r²SCAN+rVV10//rev-vdW-DF2 predicts that the reaction Ti(CH3)(Cp)* → Ti(Cp)* + CH3* on Si-terminated C54-TiSi2(111) (remark: this method puts whole depositions too far uphill) has a reaction energy at infinite separation of the adsorbed species of -1.21 eV.

RPBE//rev-vdW-DF2 gives IrO3* → IrO2* + O* on Ir(211) (remark: this method puts whole depositions too far uphill) a reaction energy at infinite separation of the adsorbed species of -1.37 eV.

RPBE//r²SCAN+rVV10 predicts that the etch step *MoOF2 + *F → MoOF3(g) (the Mo is an adatom, and takes F from the terrace) on F-covered Mo(110) (3.6 F atoms per nm² on the terrace) (cell area 1.12 nm²) (remark: not checked against measurements) has a reaction energy, final state the adsorbed product in its most stable form found of 0.10 eV.

optB88-vdW//rev-vdW-DF2 predicts that the reaction CCCHCO* → CHCO* + C2* on W(110) (remark: not checked against measurements) has a reaction energy at infinite separation of the adsorbed species of -0.86 eV.

RPBE//rev-vdW-DF2 gives the dissociation of adsorbed SiN into adsorbed N and Si on Si-terminated tetragonal WSi2(112) (remark: not checked against measurements; the surface itself rearranges) a reaction energy at infinite separation of the adsorbed species of -0.05 eV.

HSE06-D3(BJ)//r²SCAN+rVV10 gives the reaction C3H7Cl2Si* + H2 → C3H8Cl2Si + H* at a full inhibitor layer of trichloro(propyl)silane (bound by Si(nPr)Cl3 + H* → SiC3H7Cl2* + HCl; 2.7 per nm²) on a-Al2O3 with a surface OH coverage of 7.2 per nm² (supercell area of 1.11 nm²) (remark: r2SCAN+rVV10 missed its lab check on layers' densities and losses; one patch of a glass that a learned potential made; other bonds change too; the slab has a lower form) a reaction energy before product desorption, relative to the separated reactants of 1.19 eV, an overall reaction energy, separated reactants to separated products of 2.21 eV and an energy cost of desorbing the volatile by-product of 1.01 eV.

HSE06-D3(BJ)//r²SCAN+rVV10 gives the etch step (*N)3Si(NH2) + HF(g) + NH3(g) → (*N)2SiF(NH2) + *NH + NH3(g) (HF breaking the Si-N back bond, with NH3 as the proton's relay) on amorphous Si3N4 with NH2 and NH surface densities of 4.3 and 4.3 nm⁻² (reacting Si initially has N nearest neighbors at 1.72, 1.75, 1.77 and 1.77 Å and loses its bond to the one at 1.77 Å, 1.16 nm² cell) (remark: not checked against measurements; its edge-sharing tetrahedra may be unusually reactive; one patch of a glass that a learned potential made; one site of one small amorphous model; the surface is metastable, as it has a lower form) an overall reaction energy (isolated reactants to isolated products) of -1.05 eV, an energy change on forming the adsorbed products from the separated reactants of -1.45 eV and an energy required to desorb the volatile reaction product of 0.40 eV.

r²SCAN+rVV10//rev-vdW-DF2 gives the reaction Al(CH3CH(CH2)CH3)2(acac)* → Al(CH3CH(CH2)CH3)2* + acac* on Al/Rh-terminated RhAl(110) (acac: acetylacetonate) (remark: this method puts whole depositions too far uphill) a reaction energy at infinite separation of the adsorbed species of 0.45 eV.

rev-vdW-DF2 gives SiF3N(CH3)2(ads) → SiF2N(CH3)2(ads) + F(ads) on CoSi(100) with mixed Co/Si termination (remark: not checked against measurements) a reaction energy at infinite separation of the adsorbed species of -0.72 eV.

optB88-vdW//rev-vdW-DF2 predicts that the bond scission step MoNCl* → MoCl* + N* on the Mo/N-terminated (001) facet of β-Mo2N (remark: this method puts whole depositions too far uphill) has a reaction energy at infinite separation of the adsorbed species of 0.44 eV.

RPBE//rev-vdW-DF2 predicts that the reaction NH* + O* → OH* + N* on Si-terminated MnP-type RhSi(011) (axes b < a < c) (remark: not checked against measurements) has a reaction energy at infinite separation of the adsorbed species of -0.60 eV.

r²SCAN on r²SCAN+rVV10 geometries predicts that the reaction Si-C + HCl → Si-Cl + H-C of one molecule with one Si-C bond in hydrogenated amorphous SiCN with 39 atomic percent hydrogen (simulated as Si36N22C28H54) (at a single typical bond 1.85 Å long, where the attacked Si has 1 Si–H, 1 Si–N and 2 Si–C bonds and the leaving C has 1 C–H and 3 C–Si bonds, the reacting one at 106°, 110° and 116° to the others) (remark: the same calculation in r2SCAN+rVV10 missed its lab check on reaction energies; the glass is a bond-switching model) has an energy of reaction from the separated gas molecule and glass, negative when energetically favored of 1.15 eV.

optB88-vdW//r²SCAN+rVV10 predicts that the reaction Ru(tmm)(CO)3 → Ru(tmm)(CO)2* + CO (Ru(tmm)(CO)3 = tricarbonyl(trimethylenemethane)ruthenium) at a full inhibitor layer of acetylacetone (enol) (bound by Hacac + OH* → C5H7O2* + H2O; 2.8 per nm²), less one molecule per cell, on Cu2O(100) with 5.6 bridging OH/nm² (model of native copper oxide) (supercell area of 1.43 nm²) (remark: not checked against measurements) has a reaction energy before product desorption, relative to the separated reactants of 0.53 eV and an overall reaction energy, separated reactants to separated products of 0.69 eV.

optB88-vdW//rev-vdW-DF2 gives the reaction HCOOH* → HCO* + OH* on Ru(0001) precovered with 1.9 (EtCp) per nm² (A = 1.59 nm²) (remark: not checked against measurements; an adsorbed state may be short-lived) a reaction energy at infinite separation of the adsorbed species of -0.37 eV.

rev-vdW-DF2//r²SCAN+rVV10 gives the reaction [C6H18NSi2]* + MoO2Cl2 → Cl* + [C6H18NSi2]MoO2Cl* at a full inhibitor layer of hexamethyldisilazane (bound by SiMe3(NHSiMe3) → Si2C6H18N* + ½ H2; 1.7 per nm²) on clean (100) surface of TiN (supercell area of 1.78 nm²) (remark: not checked against measurements; its electronic state is in doubt) an overall reaction energy, separated reactants to separated products of -0.35 eV.

r²SCAN+rVV10//rev-vdW-DF2 gives the Ni(CO)3* → Ni(CO)2* + CO* step on the Ni-terminated (100) facet of δ-Ni2Si, indexed with b < a < c (remark: this method puts whole depositions too far uphill) a reaction energy at infinite separation of the adsorbed species of -0.23 eV.

rev-vdW-DF2 predicts that the reaction cyclo[CH2CH2CHCHCH]* → CpH* + H* on Hf/N-terminated HfN(100) (remark: not checked against measurements; the program warned about an electronic state) has a reaction energy at infinite separation of the adsorbed species of 0.02 eV.

optB88-vdW//rev-vdW-DF2 gives the surface reaction PtF4* → PtF3* + F* on the Si-terminated PtSi(011) surface (axes b < a < c) (remark: this method puts whole depositions too far uphill) a reaction energy at infinite separation of the adsorbed species of -1.54 eV.

RPBE//rev-vdW-DF2 gives CHCHO* → CHCO* + H* on Rh(211) (remark: not checked against measurements) a reaction energy at infinite separation of the adsorbed species of -0.29 eV.

RPBE//r²SCAN+rVV10 predicts that the reaction O-H* + (O)2Ti(OiPr)2* → (O)3Ti(OiPr)* + iPrOH (later ligand exchange; following O-H* + Ti(OiPr)4 → O-Ti(OiPr)3* + iPrOH and then O-H* + O-Ti(OiPr)3* → (O)2Ti(OiPr)2* + iPrOH; the grafted Ti is bonded to two O of the surface) on hydroxylated anatase TiO2(001), with 4.7 terminal OH per nm² (1.28 nm² cell) (remark: not checked against measurements; may be largely strain) has a reaction energy ΔEr to the isolated products of 0.57 eV, an E_rxn, adsorbed final state, no desorption of 0.69 eV and an energy needed to release the adsorbed product into the gas phase of -0.12 eV.

RPBE//rev-vdW-DF2 predicts that the reaction Me-amd* → CH3NC(CH3)NCH2* + H* on Al/Ni-terminated NiAl(110) (Me-amd: N,N'-dimethylacetamidinate) (remark: not checked against measurements) has a reaction energy at infinite separation of the adsorbed species of 0.58 eV.

rev-vdW-DF2//r²SCAN+rVV10 predicts that the reaction MoO2Cl2 → MoOCl* + O* + Cl* (in which further bonds part too, opening one of the surface's Si-Si bonds, with one of its O inserted into a bond of the surface) on Si(100)-(2×1):Cl with one Cl per dimer atom (supercell area of 1.18 nm²) (remark: not checked against measurements; other bonds change too) has a reaction energy before product desorption, relative to the separated reactants of 1.14 eV.

ωB97M-V//r²SCAN+rVV10 gives the reaction O-H* + Ru(dmbd)(CO)3 → O-Ru(CO)3(dmbd·H)* (Ru(dmbd)(CO)3 = tricarbonyl(2,3-dimethylbutadiene)ruthenium) on amorphous Ta2O5 with 4.7 OH per nm² (1.27 nm² cell) (remark: not checked against measurements; one patch of a glass that a learned potential made; the slab has a lower form) an annealed-surface reaction energy, separated reactants to adsorbed products of -1.27 eV.

r²SCAN+rVV10//rev-vdW-DF2 gives the elementary step *Al(N(CH3)2)Cl → *Al(N(CH3)2) + *Cl on the Al termination of Al3Ti(110) (remark: this method puts whole depositions too far uphill) a reaction energy at infinite separation of the adsorbed species of 0.99 eV.

rev-vdW-DF2 predicts that the reaction Sc(Me-amd)(Cp)* → Sc(Cp)* + Me-amd* on Al/Sc-terminated Al3Sc(111) (Me-amd: N,N'-dimethylacetamidinate) (remark: this method puts whole depositions too far uphill) has a reaction energy at infinite separation of the adsorbed species of 0.58 eV.

rev-vdW-DF2//r²SCAN+rVV10 gives the etch step XeF2(g) → F (on 3 Ta) + XeF (on 3 Ta) (XeF2 breaking its Xe-F bond) on adsorbate-free Ta(110) (cell area 1.23 nm²) (remark: not checked against measurements) a reaction energy with the separated reactants as the zero of energy of -4.14 eV.

RPBE//rev-vdW-DF2 gives surface decomposition of SiHI* to SiI* + H* on the Si termination of TaSi2(10-12) (remark: not checked against measurements) a reaction energy at infinite separation of the adsorbed species of -0.27 eV.

r²SCAN+rVV10//rev-vdW-DF2 predicts that the reaction CH2NH* → CH2N* + H* on Si-terminated Mo5Si3(110) (remark: not checked against measurements) has a reaction energy at infinite separation of the adsorbed species of -0.06 eV.

optB88-vdW//rev-vdW-DF2 gives Al(Me-amd)Cl* + Cl* formation from Al(Me-amd)Cl2* on the Al/Co-terminated (110) facet of CoAl (Me-amd: N,N'-dimethylacetamidinate) (remark: this method puts whole depositions too far uphill) a reaction energy at infinite separation of the adsorbed species of -0.15 eV.

RPBE//r²SCAN+rVV10 gives the reaction SiH3(g) + Cl* → SiH3Cl(g) (abstraction by a radical) at a surface Ge atom next to Si on Cl-covered Si(001)-2×1 (2.36 nm² cell) (remark: not checked against measurements) a reaction energy ΔE, separated reactants → separated products of -1.23 eV, a pre-desorption reaction energy, from separated reactants to adsorbed products of -1.12 eV and an energy needed to release the adsorbed product into the gas phase of -0.11 eV.

rev-vdW-DF2 gives *SiBr2N(CH3)2 → *N(CH3)2 + *SiBr2 on the Si-terminated (112) facet of tetragonal-phase MoSi2 (remark: not checked against measurements) a reaction energy at infinite separation of the adsorbed species of 0.17 eV.

RPBE//r²SCAN+rVV10 predicts that the reaction BH2* → BH* + H* (decomposition of an adsorbed fragment; the group's H moves to a surface Si atom that is three or more bonds from its site, and its B atom bonds to a surface Si atom that is two bonds from its site) at the two atoms of one dimer (Si-BH2 and Si-H) on otherwise clean Si(001)-(2×1) with one subsurface P atom directly below the reaction site (surface supercell of 2.36 nm²) (remark: not checked against measurements; the surface rearranged as it relaxed) has a reaction energy of 0.14 eV and a ΔE to the best-site product found of -0.29 eV.